| formula | symmetry | system | functional | remark | result |
|---|---|---|---|---|---|
| single zinc adatom at a close-packed step of W(110) | - | - | transition-state theory on r2SCAN+rVV10 | this method missed its lab check on barriers; the slab's magnetism may be an artefact | hop frequency per pathway along the bottom of the step at 25 °C 1e+06 s⁻¹; hop frequency per pathway along the bottom of the step at 100 °C 2e+07 s⁻¹; hop frequency per pathway along the bottom of the step at 250 °C 5.9e+08 s⁻¹; hop frequency per pathway along the bottom of the step at 400 °C 3.9e+09 s⁻¹ |
| gallium phosphide | - | Si replacing Ga adjacent to a missing Ga atom (Si_Ga–V_Ga), charge +1, spin 3/2, about Cs symmetry, nucleus: Ga with 4 P at 2.34 to 2.39 Å, 5.98 Å from the atom with the most spin, mean of 2 alike | DD-PBE0 on HSE06 geometries | the ground state is unsure; the isotropic part lacks core polarization | A_iso(⁶⁹Ga) -15.8 MHz; dipolar hyperfine coupling T(⁶⁹Ga) (A∥ = A_iso + 2T) 1.24 MHz |
| amorphous In2O3 | - | H on metal at an O vacancy holding one H (charge +1) | HSE06 on r2SCAN geometries | such values missed their lab check, which had only other elements; a learned potential made the glass; some sites include a lasting rearrangement of the glass | site-averaged ²H NMR quadrupolar coupling magnitude C_Q (21 sites) 0.048 MHz; smallest ²H NMR quadrupolar coupling magnitude C_Q in a set of 21 sites 0.025 MHz; ²H C_Q magnitude (max. of 21 sites) 0.067 MHz; standard deviation (1σ) of the magnitude of the ²H quadrupolar coupling constant C_Q over 21 sites 0.012 MHz; magnitude of the ²H quadrupole coupling constant C_Q (e²qQ/h), mean of 15 sites bonded to 2 In 0.049 MHz; magnitude of the ²H quadrupole coupling constant C_Q (e²qQ/h), mean of 5 sites bonded to 3 In 0.044 MHz |
| Ru(0001) surface with a (2×2) overlayer of O in hcp hollows at 0.25 ML coverage | - | band of the rock of CH3 bonded to C (mixed with the twist of CH2 bonded to C and two Ru; the 4th highest in wavenumber of 4 such; one mode per cell) at the reacting site after the step ZnEt2 → ZnEt* + Et*, 1.0 nm² cell | r2SCAN+rVV10 | the product may have lower forms | contribution of the assigned motion to the band 56 % |
| Ni₂Al₃ | P3̄m1 | decohesion between adjacent (101̄0) planes, D513 structure, cut between atomic planes 1.16 Å apart, with Al outermost on one side and Ni and Al on the other | r2SCAN+rVV10 on r2SCAN geometries | not checked against measurements | ideal work of separation to form two surfaces relaxed with (1×1) periodicity 4.39 J/m^2; sum of the unrelaxed surface energies of the two cleavage faces (γ1 + γ2) 4.66 J/m^2; critical stress σc for rigid cleavage, estimated at the r²SCAN peak-stress opening 27.0 GPa |
| Lu2Ni2In | Cmmm | with the a axis shorter than b | r2SCAN with spin–orbit coupling | not checked against measurements | ρ₀λ product along a (constant mean free path approximation) 9.81 ×10⁻¹⁶ Ω m²; resistivity–mean free path product for transport along b, constant-λ approximation 29.7 ×10⁻¹⁶ Ω m²; c-axis ρ₀λ figure of merit in the constant-mean-free-path approximation 11.5 ×10⁻¹⁶ Ω m²; ρλ averaged over directions at constant λ 13.5 ×10⁻¹⁶ Ω m² |
| P-site-doped AlP (F-43m) with 7.6×10²⁰ Te atoms per cm³ (3.12% of that sublattice) | - | periodic array of neutral dopants, at the undoped r2SCAN lattice, no spin-orbit coupling | LAK on r2SCAN geometries | not checked against measurements | EF relative to the CB edge (undoped host, rigid bands, equal number of added electrons) 0.324 eV; electronic density of states at EF from the undoped band structure, rigidly filled with the same number of conduction electrons 4.1e+21 per eV per cm³ |
| rutile TiO2 | P42/mnm | Al on Ti's site next to interstitial H, charge +1, spin 1/2, about C1 symmetry, nucleus: H with 1 O at 0.98 Å, part of the defect, 2.89 Å from the atom with the most spin | DD-PBE0 on HSE06 geometries | - | isotropic ¹H HFCC a_iso 0.27 MHz; ¹H anisotropic hyperfine constant b (A∥ = a + 2b) 2.47 MHz; Voronoi spin population of the atom 0.000 electrons |
| otherwise H-terminated Ge(001)-(2×1) | - | reaction Si2Cl6(g) → Si2Cl5* + Cl* (dissociative adsorption) at the two atoms of one dimer (bare Ge and bare Ge), 2.56 nm² cell | rev-vdW-DF2//r2SCAN+rVV10 | r2SCAN+rVV10 missed its lab check on barriers; a barrierless path may exist | ΔE‡ (from the adsorbed state) 0.43 eV; apparent barrier referenced to separated reactants -0.05 eV; ΔE‡_rev 1.54 eV; ΔE‡_overall, largest rise from any state to a subsequent one 0.43 eV |
| α-In₂Se₃-type monolayer In₂S₂Se (S-In-S-In-Se, bottom to top) | - | the polar form is the one with its fourfold metal below, in a form with sixfold metals and the middle anion centred (AbCaB), on the polar form's lattice | HSE06 on r2SCAN+rVV10 geometries | not checked against measurements | energy difference ΔE with respect to the polar phase 207.86 meV per 5-atom cell |
| Re adatom on a free-standing 1T-HfSe₂ monolayer containing a single top-layer Se vacancy | - | where it lands from below | r2SCAN+rVV10 | the spin state depends on the k-mesh | μ_Re (Hirshfeld) 1.02 μ_B; total magnetisation 3 μ_B |
| amorphous In-Zn oxide (In:Zn = 1:2) | - | O atom (neighbours In at 2.19 Å (which has 6 O), In at 2.19 Å (6 O), In at 2.26 Å (6 O), In at 2.39 Å (6 O); 2.49 Å from the defect) at interstitial H (charge -1; as H on metal; nearest metals Zn at 1.6 Å, In at 1.9 Å, Zn at 2.1 Å, Zn at 2.6 Å and Zn at 3.2 Å) | HSE06 on r2SCAN geometries | such values missed their lab check; a learned potential made the glass; usually not the lowest form at this charge | ¹⁷O quadrupolar coupling constant C_Q 2.84 MHz; EFG asymmetry parameter η 0.49 |
| rhombohedral lanthanum aluminate | R3̄c | Cu replacing Al (Cu_Al), net spin 1 μB at charge +1 and 2 μB at charge 0 | DD-r2SCAN | from an extrapolated curve; such values missed their lab check | Franck–Condon shift dFC in charge state +1, from the geometry of charge state 0 0.70 eV; electron–phonon coupling strength (Huang–Rhys factor) in charge state +1, from the geometry of charge state 0 14 |
| bulk nickel | Fm-3m | etch reaction Ni(s) + 2 HCl(g) + PMe3(g) → NiCl2(PMe3)(g) + H2(g) | r2SCAN+rVV10 | a structure isn't fully relaxed; another spin state is close in energy | overall reaction energy per removed atom -0.63 eV |
| rutile tin dioxide | P4₂/mnm | C replacing O (C_O), net spin 1 μB at charge +3 and 0 μB at charge +2 | DD-r2SCAN | it has rearranged away from the named sites; the same atoms are lower as another defect; such values missed their lab check | Franck–Condon shift dFC in charge state +3, from the geometry of charge state +2 2.29 eV |
| polar o-phase (Pca21) Hf₀.₅Zr₀.₅O₂ (110) film with 4 layers of metal ions and vacuum on both sides | - | polar axis c, Hf and Zr in alternate planes, bare | PBEsol on r2SCAN+rVV10 geometries | not checked against measurements; it may have no barrier to the lower form; only metastable | surface formation energy (mean of both faces) 1.51 J/m^2; energy with respect to the bulk monoclinic (P21/c) phase 925.2 meV per cation; size of the vacuum-level shift from one face to the other 0.00 eV |
| reorganized form of the bare monoclinic ZrO₂ (001) facet after HBr adsorption to a coverage of 5.6 nm⁻² | - | 1.07 nm² cell | r2SCAN+rVV10 | a rebuilt layer, which a real surface needn't reach | vacuum-level shift ΔE_vac from the unmodified surface, with the slab-interior potential as reference 0.34 eV |
| decomposition of Si₃H₈* to SiH₃SiH₂* + SiH₃* on Si-terminated NbSi₂(101̄2) with an overlayer of 13.7 Si atoms nm⁻² | - | 1.53 nm² cell | optB88-vdW//rev-vdW-DF2 | the same calculation in rev-vdW-DF2 missed its lab check on clean surfaces' barriers; the layer has a lower arrangement that the search missed | forward barrier Ea,fwd, referenced to the adsorbed reactant 0.94 eV; reverse Ea relative to isolated adsorbed products 2.06 eV; energy of the activated complex relative to the reactant in the gas phase 0.23 eV |
| α-cristobalite SiO2(101) with 4.9 NH2 per nm² | - | etch step (*O)3Si(NH2) + HCl(g) → (*O)3SiCl + NH3(g) (HCl replacing NH2), 1.63 nm² cell | RPBE//r2SCAN+rVV10 | not checked against measurements; the surface is metastable, as it has a lower form | energy of reaction for infinitely separated reactants and products -0.27 eV; net energy change from separated reactants to separated products at the best site located -0.33 eV; reaction energy from separated reactants to adsorbed products -0.26 eV; energy required to desorb the volatile reaction product -0.01 eV |
| Si₃N₄(0001) (β phase, OH: 6.0 nm⁻², NH: 6.0 nm⁻²) | - | C atom (bonded to 3 H and C; one of 2 alike) of intact adsorbed AlMe2(OiPr), coverage 0.67 per nm² | r2SCAN+rVV10 | the surface is metastable, as it has a lower form | d_C-H 1.09 Å; C-C bond distance 1.52 Å; height above the topmost non-hydrogen atom of the adsorbate-free surface 2.2 Å |
| aqueous-phase Zr–O bond scission by HF + H₃O⁺ in the ZrO₂ model cluster Zr(OH)F₂-OZr(OH)₃ | - | 3 further explicit waters, etchant at 1 mol/L, its parts already together, a path on which the metal first binds the new group | LC-ωPBE-D3(BJ)/SMD//B3LYP-D4 | this method missed its lab check; the metal has fewer neighbors than in many solids, so may react far more easily than its film; the metal may hold too few waters; ωB97M-V's barriers on metals are below measured ones; forms with a further bridge, which can be much lower, were left out | maximum Gibbs energy rise from the reactants or any minimum to a later transition state at 25 °C 57.5 kJ mol⁻¹; log10 of the Eyring rate constant per bond (s⁻¹) at 25 °C and 1 M preassociated etchant 2.7 |
| Mo3Si | Pm-3n | S migration by the interstitial mechanism, under 1 bar of S2, as if the solution stayed dilute and no compound formed | r2SCAN+rVV10 + harmonic transition-state theory on rescaled r2SCAN geometries and vibrations | not checked against measurements | log₁₀ of the permeability Φ (atoms m⁻¹ s⁻¹) at 100 °C -55.4; log₁₀ of the permeability Φ (atoms m⁻¹ s⁻¹) at 400 °C -22.7; log₁₀ of the permeability Φ (atoms m⁻¹ s⁻¹) at 800 °C -7.5 |
| La on Si's site near the interface of Si4O5N2 on Si(001) | - | 1.5 Å into the amorphous Si4O5N2 from interface 2, at a site bonded to 1 N + 3 O | HSE06 | one site in one model; one charge is only metastable; this method missed its lab check; includes rebonding | vertical trap level ET − EV(Si) for charge +1 → 0 0.19 eV; lattice relaxation energy following the vertical +1 → 0 transition 0.47 eV; total mass-weighted displacement, +1/0 10.4 amu^½ Å |
| clean AlN(10-10) | - | reaction Si2H6(g) → SiH3* + SiH3* (dissociative adsorption; SiH3 goes to the N atom and SiH3 to the Al atom) at two bonded surface atoms (bare Al and bare N), 1.23 nm² cell | HSE06-D3(BJ)//r2SCAN+rVV10 | its k-points omit Γ, so the gap may be too wide | computed E_LUMO − E_HOMO of the thin slab before the step (surface states counted) 4.17 eV; pre-reaction HOMO level of the slab relative to E_vac -6.33 eV; slab LUMO energy relative to vacuum before the reaction step -2.16 eV |